Simulation summary

Compound & Space group & Functional & Result & measured \\
\hline
Mg3V2O8 & R-3m & DFT-r2SCAN & crystal density 3.53 g/cm3; energy above the convex hull of competing phases 19 meV/atom; energy of cohesion 5.68 eV per atom & Mg3V2O8 (orthorhombic, Cmce): density = 3.473 g/cm³ (calculated from X-ray cell) \\
ScSbTe & Cmcm & DFT-PBE & crystal density 5.35 g/cm3; energy above the convex hull of competing phases 151 meV/atom; energy of cohesion 3.82 eV per atom; density of states at the Fermi level 0.17 per eV per atom & - \\
LaCoSi & P4/nmm & DFT-PBE & crystal density 6.23 g/cm3; energy above the convex hull of competing phases -71 meV/atom; energy of cohesion 5.29 eV per atom; density of states at the Fermi level 0.45 per eV per atom & - \\
NaLaTe2 & I4_1/amd & r2SCAN+rVV10 & crystal density 5.07 g/cm3; energy of cohesion 4.21 eV per atom & - \\
TcRh & P-6m2 & r2SCAN+rVV10 & crystal density 12.14 g/cm3; energy above the convex hull of competing phases 2 meV/atom; energy of cohesion 6.37 eV per atom; density of states at the Fermi level 0.85 per eV per atom & - \\
ZrCu4Ga2Al6 & Immm & DFT-PBE & crystal density 5.53 g/cm3; energy above the convex hull of competing phases 72 meV/atom; energy of cohesion 3.77 eV per atom; density of states at the Fermi level 0.36 per eV per atom & - \\
Cu2HfBr6 & R-3 & r2SCAN+D4 & crystal density 5.34 g/cm3; energy above the convex hull of competing phases 40 meV/atom & - \\
LaPtP & I4_1md & r2SCAN+rVV10 & crystal density 9.62 g/cm3; energy of cohesion 6.17 eV per atom; density of states at the Fermi level 0.41 per eV per atom & - \\
Ca3Mg4Si4 & Immm & DFT (LDA) & crystal density 2.40 g/cm3; density of states at the Fermi level 0.14 per eV per atom & - \\
Ag2CrO2 & P-3m1 & DFT-r2SCAN & crystal density 7.64 g/cm3; energy above the convex hull of competing phases 8 meV/atom; energy of cohesion 4.31 eV per atom; density of states at the Fermi level 0.34 per eV per atom & - \\
ScCu2GeSi & P4/nmm & DFT-r2SCAN & crystal density 6.02 g/cm3; energy above the convex hull of competing phases 30 meV/atom; energy of cohesion 4.54 eV per atom; density of states at the Fermi level 0.20 per eV per atom & - \\
NbO2Cl & P21/m & r2SCAN+rVV10 & crystal density 3.65 g/cm3; energy above the convex hull of competing phases 16 meV/atom; energy of cohesion 5.96 eV per atom & - \\
Ra3ScPo2S3 & P6_3/mcm & r2SCAN+rVV10 & crystal density 6.80 g/cm3; energy above the convex hull of competing phases 21 meV/atom; energy of cohesion 4.57 eV per atom & - \\
BaCu & R-3m & r2SCAN+rVV10 & crystal density 4.79 g/cm3; energy above the convex hull of competing phases -14 meV/atom; energy of cohesion 3.20 eV per atom; density of states at the Fermi level 0.52 per eV per atom & - \\
Pd4InGaAl2 & P21 & DFT-r2SCAN & crystal density 8.97 g/cm3; energy above the convex hull of competing phases 26 meV/atom; energy of cohesion 4.35 eV per atom; density of states at the Fermi level 0.28 per eV per atom & - \\
La3SbS3 & R3c & r2SCAN+rVV10 & crystal density 5.82 g/cm3; energy above the convex hull of competing phases 41 meV/atom; energy of cohesion 5.74 eV per atom & - \\
Cu6Ga4S9 & Cm & DFT-r2SCAN & crystal density 4.61 g/cm3; energy above the convex hull of competing phases 44 meV/atom; energy of cohesion 3.82 eV per atom; density of states at the Fermi level 0.01 per eV per atom & - \\
BaSi2O2N2 & Cmc2_1 & DFT-r2SCAN & crystal density 4.53 g/cm3; energy above the convex hull of competing phases -5 meV/atom; energy of cohesion 6.09 eV per atom & - \\
Cs2Li2Pt3Ga4 & P-3m1 & DFT-PBE & crystal density 6.63 g/cm3; energy above the convex hull of competing phases 10 meV/atom; energy of cohesion 3.40 eV per atom; density of states at the Fermi level 0.46 per eV per atom & - \\
DyCoGa4Si & P4/mmm & DFT-r2SCAN & crystal density 7.54 g/cm3; energy above the convex hull of competing phases 109 meV/atom; density of states at the Fermi level 0.39 per eV per atom & - \\
RuIrP & Pnma & DFT-r2SCAN & crystal density 12.63 g/cm3; energy of cohesion 6.07 eV per atom; density of states at the Fermi level 0.344 per eV per atom & - \\
Th2CN & I4_1/amd & DFT-r2SCAN & crystal density 11.06 g/cm3; energy of cohesion 7.17 eV per atom; density of states at the Fermi level 0.332 per eV per atom & - \\
TlBiO2 & I-4 & r2SCAN+rVV10 & crystal density 8.07 g/cm3; energy above the convex hull of competing phases 107 meV/atom; energy of cohesion 3.65 eV per atom & - \\
Y2IrSn & Fm-3m & r2SCAN+rVV10 & crystal density 8.86 g/cm3; energy above the convex hull of competing phases 217 meV/atom; energy of cohesion 5.61 eV per atom; density of states at the Fermi level 0.65 per eV per atom & - \\
NbBO4 & I41/amd & r2SCAN+rVV10 & crystal density 5.26 g/cm3; energy above the convex hull of competing phases -73 meV/atom; energy of cohesion 6.94 eV per atom & density = 5.27 g/cm³ (zircon type, X-ray density) \\
ScNi2SiC & Cmcm & DFT-r2SCAN & crystal density 5.53 g/cm3; energy above the convex hull of competing phases 134 meV/atom; energy of cohesion 5.63 eV per atom; density of states at the Fermi level 0.67 per eV per atom & - \\
AcRhGe & Pnma & DFT-r2SCAN & crystal density 10.06 g/cm3; energy above the convex hull of competing phases 145 meV/atom; energy of cohesion 5.09 eV per atom; density of states at the Fermi level 0.42 per eV per atom & - \\
TlGaF6 & R-3 & r2SCAN+rVV10 & crystal density 6.29 g/cm3; energy above the convex hull of competing phases 26 meV/atom; energy of cohesion 3.82 eV per atom & - \\
LiCl·H2O & Amm2 & DFT-r2SCAN & crystal density 1.57 g/cm3; energy of cohesion 3.49 eV per atom & LiCl(H2O) (phase not stated): density = 1.78 g/cm³ (298 K) \\
ZrVAs & P-62m & DFT-r2SCAN & crystal density 7.14 g/cm3; energy of cohesion 5.35 eV per atom; density of states at the Fermi level 0.28 per eV per atom & - \\
LaNbO4 & I41/a & DFT-r2SCAN & crystal density 5.78 g/cm3; energy above the convex hull of competing phases -83 meV/atom; energy of cohesion 7.05 eV per atom & LaNbO4 (monoclinic, C2/c): density = 5.906 g/cm³ (powder, X-ray density, XRD unit cell) \\
VAlB & Cmcm & DFT-r2SCAN & crystal density 4.54 g/cm3; energy above the convex hull of competing phases 41 meV/atom; energy of cohesion 5.40 eV per atom; density of states at the Fermi level 0.52 per eV per atom & - \\